Simulation summary

r2SCAN gives zirconium replacing yttrium (Zr(Y)) in tetragonal AlCSc2Y [No. 123] (1 in every 8 substituted) (remark: doubtful: the average over energy may be far from the value at the Fermi level itself, and can even change the other way) a DOS within ~0.4 eV of E_F of 0.265 states/eV per atom.

WC predicts that orthorhombic BiPd2Sr (100) [No. 33] (11.6-Å-thick slab) has a vacuum work function of 2.47 eV.